First-principles data

Formula; Space group; System; Theory; Remark; Result
ordered Hf0.5Zr0.5O2; Pc; W_Hf-v_O associate, polar orthorhombic phase, Hf and Zr in alternate (001) planes, charge 0, spin 1, on the O site with 2 Hf and 2 Zr at a mean 2.19 Å, about C1 symmetry, nucleus: O with 1 W at 2.07 Å, 1 Hf at 2.12 Å and 1 Zr at 2.12 Å, 2.07 Å from the atom with the most spin; HSE06; -; "isotropic hyperfine interaction with the oxygen-17 nucleus 1.94 MHz; anisotropic part b of the ¹⁷O hyperfine interaction (A∥ = a_iso + 2b) 2.20 MHz; nuclear quadrupole coupling constant of ¹⁷O 2.60 MHz; electric field gradient asymmetry parameter 0.84; Voronoi spin population of the atom 0.074 electrons; s-projected spin magnetization within the atom's PAW sphere -0.001 electrons"
monoclinic HfO2; -; Ba_Hf-v_O associate, charge +1, spin 1/2, on the O site with 3 Hf at a mean 2.08 Å, about C1 symmetry, nucleus: O with 3 Hf at 2.05 to 2.18 Å and 1 O at 2.31 Å, 2.31 Å from the atom with the most spin; r2SCAN on HSE06 geometries; "this charge is never the stable one; in a test radical the isotropic part was over 25% off the all-electron value"; "isotropic hyperfine interaction with the oxygen-17 nucleus -48.2 MHz; anisotropic part b of the ¹⁷O hyperfine interaction (A∥ = a_iso + 2b) -40.0 MHz"
monoclinic ZrO2; P21/c; Ge on Zr's site next to Ta on Zr's site, charge 0, spin 1/2, about C1 symmetry, nucleus: O with 3 Zr at 2.10 to 2.22 Å, 2.42 Å from the atom with the most spin; HSE06; this charge is never the stable one; "isotropic hyperfine interaction with the oxygen-17 nucleus -39.0 MHz; anisotropic part b of the ¹⁷O hyperfine interaction (A∥ = a_iso + 2b) -8.76 MHz; nuclear quadrupole coupling constant of ¹⁷O -0.88 MHz; electric field gradient asymmetry parameter 0.60; Voronoi spin population of the atom 0.064 electrons; s-projected spin magnetization within the atom's PAW sphere 0.005 electrons"
alpha-Al2O3; R-3c; interstitial Ni, charge +3, spin 1/2, about Ci symmetry, nucleus: O with 4 Al at 1.84 to 1.99 Å, 4.63 Å from the atom with the most spin, mean of 2 alike; DD-PBE0 on HSE06 geometries; -; "isotropic hyperfine interaction with the oxygen-17 nucleus -1.48 MHz; anisotropic part b of the ¹⁷O hyperfine interaction (A∥ = a_iso + 2b) -0.63 MHz; nuclear quadrupole coupling constant of ¹⁷O 2.38 MHz; Voronoi spin population of the atom 0.003 electrons"
α-quartz SiO2; P3221; Ga_Si-P_Si associate, charge +1, spin 1/2, about C1 symmetry, nucleus: O with 1 Si at 1.69 Å and 1 Ga at 1.92 Å, with the most spin; HSE06; HSE06, which gave the structure, may spread the hole too far; "isotropic hyperfine interaction with the oxygen-17 nucleus -50.0 MHz; anisotropic part b of the ¹⁷O hyperfine interaction (A∥ = a_iso + 2b) -124 MHz; nuclear quadrupole coupling constant of ¹⁷O -13.0 MHz; electric field gradient asymmetry parameter 0.66; Voronoi spin population of the atom 0.819 electrons; s-projected spin magnetization within the atom's PAW sphere 0.012 electrons"
rutile TiO2; -; Mg_Ti-Mg_Ti associate, charge -1, spin 1/2, about C1 symmetry, nucleus: O with 1 O at 1.32 Å, 1 Mg at 2.07 Å and 1 Ti at 2.16 Å, with the most spin; HSE06; this charge is never the stable one; "isotropic hyperfine interaction with the oxygen-17 nucleus -44.6 MHz; anisotropic part b of the ¹⁷O hyperfine interaction (A∥ = a_iso + 2b) -83.5 MHz; Voronoi spin population of the atom 0.476 electrons; s-projected spin magnetization within the atom's PAW sphere 0.008 electrons; p contribution to the site's PAW-sphere spin magnetisation 0.395 electrons"
MgO; Fm-3m; Cd on Mg's site, charge +1, spin 1/2, about D2h symmetry, nucleus: O with 6 Mg at 2.07 to 2.12 Å, 2.94 Å from the atom with the most spin, mean of 4 alike; DD-PBE0 on HSE06 geometries; -; "isotropic hyperfine interaction with the oxygen-17 nucleus -0.66 MHz; anisotropic part b of the ¹⁷O hyperfine interaction (A∥ = a_iso + 2b) -1.32 MHz; nuclear quadrupole coupling constant of ¹⁷O 0.13 MHz; Voronoi spin population of the atom 0.007 electrons"
rutile GeO2; P42/mnm; Al on Ge's site next to Ga on Ge's site, charge -1, spin 1/2, about Cs symmetry, nucleus: O with 2 Ge at 1.86 to 1.88 Å and 1 Al at 1.88 Å, 2.6 Å from the atom with the most spin, mean of 2 alike; HSE06; -; "isotropic hyperfine interaction with the oxygen-17 nucleus -4.23 MHz; anisotropic part b of the ¹⁷O hyperfine interaction (A∥ = a_iso + 2b) -5.62 MHz; nuclear quadrupole coupling constant of ¹⁷O 6.26 MHz; electric field gradient asymmetry parameter 0.76; Voronoi spin population of the atom 0.029 electrons; s-projected spin magnetization within the atom's PAW sphere 0.001 electrons"
hafnon (HfSiO4); -; Al_Si-H_i associate, charge +1, spin 1/2, about C1 symmetry, nucleus: O with 1 Al at 1.81 Å and 2 Hf at 2.20 to 2.33 Å, with the most spin; HSE06; -; "isotropic hyperfine interaction with the oxygen-17 nucleus -48.9 MHz; anisotropic part b of the ¹⁷O hyperfine interaction (A∥ = a_iso + 2b) -125 MHz; nuclear quadrupole coupling constant of ¹⁷O -14.3 MHz; electric field gradient asymmetry parameter 0.18; Voronoi spin population of the atom 0.834 electrons; s-projected spin magnetization within the atom's PAW sphere 0.012 electrons"
cubic Y2O3; Ia-3; Hf on Y's site next to interstitial O, charge 0, spin 1/2, on the Y site with 6 O at a mean 2.28 Å, about C1 symmetry, nucleus: O with 4 Y at 2.23 to 2.32 Å, 2.82 Å from the atom with the most spin; PBEsol on HSE06 geometries; this charge is never the stable one; "isotropic hyperfine interaction with the oxygen-17 nucleus -4.13 MHz; anisotropic part b of the ¹⁷O hyperfine interaction (A∥ = a_iso + 2b) -6.22 MHz; nuclear quadrupole coupling constant of ¹⁷O -0.68 MHz; Voronoi spin population of the atom 0.039 electrons"
β-Ga2O3; -; Li_Ga-Si_Ga associate, charge 0, spin 1/2, on the Ga site with 4 O at a mean 1.84 Å and the Ga site with 4 O at a mean 1.84 Å, about C1 symmetry, nucleus: O with 2 Ga at 1.89 to 2.01 Å and 1 Li at 1.99 Å, with the most spin; DD-PBE0 on HSE06 geometries; -; "isotropic hyperfine interaction with the oxygen-17 nucleus -59.4 MHz; anisotropic part b of the ¹⁷O hyperfine interaction (A∥ = a_iso + 2b) -129 MHz; nuclear quadrupole coupling constant of ¹⁷O -12.8 MHz; Voronoi spin population of the atom 0.847 electrons"
ZrSiO4; I41/amd; v_O-H_i associate, charge -2, spin 1/2, about C1 symmetry, nucleus: O with 1 Si at 1.62 Å and 2 Zr at 2.10 to 2.29 Å, 2.29 Å from the atom with the most spin; PBEsol on HSE06 geometries; -; "isotropic hyperfine interaction with the oxygen-17 nucleus -2.88 MHz; anisotropic part b of the ¹⁷O hyperfine interaction (A∥ = a_iso + 2b) -3.16 MHz; nuclear quadrupole coupling constant of ¹⁷O -2.82 MHz; Voronoi spin population of the atom 0.033 electrons"
rutile SnO2; -; vanadium on the tin site, charge 0, spin 1/2, about D2h symmetry, nucleus: O with 1 V at 1.97 Å and 2 Sn at 2.08 Å, 1.97 Å from the atom with the most spin, mean of 4 alike; r2SCAN on HSE06 geometries; in a test radical the isotropic part was over 25% off the all-electron value; "isotropic hyperfine interaction with the oxygen-17 nucleus 2.74 MHz; anisotropic part b of the ¹⁷O hyperfine interaction (A∥ = a_iso + 2b) -2.21 MHz"
tetragonal SrTiO3; I4/mcm; Co on Ti's site, charge 0, spin 1/2, about C1 symmetry, nucleus: O with 1 Co at 1.83 Å, 1 Ti at 2.13 Å and 4 Sr at 2.63 to 2.79 Å, 1.83 Å from the atom with the most spin; DD-PBE0 on HSE06 geometries; some of the distortion may be the host's own; "isotropic hyperfine interaction with the oxygen-17 nucleus -5.76 MHz; anisotropic part b of the ¹⁷O hyperfine interaction (A∥ = a_iso + 2b) -15.5 MHz; nuclear quadrupole coupling constant of ¹⁷O -7.62 MHz; Voronoi spin population of the atom 0.053 electrons"